First-principles data

YCoB2 (space group Pnma) | r²SCAN | rms displacement at 298 K (Y, a) 0.058 Å | rms displacement at 298 K (Y, b) 0.062 Å | rms displacement at 298 K (Y, c) 0.058 Å | rms displacement at 298 K (Co, a) 0.063 Å | rms displacement at 298 K (Co, b) 0.062 Å | rms displacement at 298 K (Co, c) 0.063 Å